Calculated properties

compound; space group; system; method; remark; result
Ti2ClF7; C2/c; -; r²SCAN; -; net magnetic moment μ 0.0 μ_B/atom
Al5As3S3; Pna21; -; HSE06; -; calculated VBM–CBM gap 3.1 eV
Fe3Co4Al; Im-3m; -; r²SCAN; -; "transport spin polarization (negative if minority spins dominate) 93 %; ω_p,min over all directions 5.30 eV; ω_p (maximum over directions) 5.30 eV; ρλ product 15.4 10⁻¹⁶ Ω m²; product of bulk resistivity and mean free path along the most favourable axis 15.4 10⁻¹⁶ Ω m²; (ρλ)_max (worst axis) 15.4 10⁻¹⁶ Ω m²"
RbZnSb; P4/nmm; -; r2SCAN+rVV10; -; formation energy per atom -0.4 eV atom⁻¹
TlV3O6; P21/m; -; r²SCAN; -; "modulus of elasticity in shear 20 GPa; elastic modulus 52 GPa"
Lu3Ru4Ge13; Pm-3n; -; r²SCAN; -; formation energy per atom -0.4 eV atom⁻¹
InTaW8Se6S12; P63/mmc; -; r2SCAN+rVV10; -; bulk elastic modulus 37 GPa
Hf2GaGe2Te(010) slab; Cmcm; -; r2SCAN+rVV10; -; specific surface energy 0.3 J m-2
TiV3Pt8; Amm2; -; r²SCAN; -; volume per atom 15 A^3/atom
Ag24OS7Br8; P-1; (100) surface; r²SCAN; perhaps lowered by a distortion; specific surface energy 0.1 J m-2
lanthanum disilicide; P4332; -; r²SCAN; -; net magnetic moment μ 0.0 μ_B/atom
NaPt; R-3m; -; r²SCAN; -; net magnetic moment μ 0.0 μ_B/atom
CuAl2PN4(230) slab; Pmn21; -; r2SCAN+rVV10; -; specific surface energy 2.2 J m-2
CsBaCaH3S(001) slab; P4/nmm; -; r²SCAN; -; specific surface energy 0.1 J m-2
TaRu4Al3(113) slab; P4/mmm; -; r²SCAN; -; work function φ 4.5 eV
Li3Cd6In3Te4Se8; P-4; -; r2SCAN+rVV10; -; formation energy per atom -0.8 eV atom⁻¹
Mg8Zn3GaSe12; Cm; -; r²SCAN; -; "modulus of elasticity in shear 19 GPa; elastic modulus 50 GPa"
calcium magnesium silicide; P4/nmm; -; r²SCAN; -; "modulus of elasticity in shear 40 GPa; elastic modulus 96 GPa"
LiZn7Mo8O32; C2; Va_{O}^0 center; r²SCAN; -; total magnetic moment difference (cell with one vacancy minus perfect cell) 0.00 μ_B
ordered Pb2Zr0.5Ti0.5O6; Cmmm; -; r2SCAN+rVV10; -; bulk elastic modulus 174 GPa
CuFe7Zr8F48; C2/m; -; r2SCAN+U; the magnetic order is undecided; "largest site-resolved magnetic moment 3.52 μ_B; saturation magnetization 0.03 T; min(E_non-FM) − E_FM -1 meV per magnetic atom"
strontium indium sulfide; Cccm; -; r²SCAN; -; net magnetic moment μ 0.0 μ_B/atom
hafnium monosulfide; Fm-3m; -; r²SCAN; -; volume per atom 17 A^3/atom
Li4Ag9Te2; P-3; Va_{Li}^0 center, Li-rich; r²SCAN; -; defect formation enthalpy ΔH_f 1.0 eV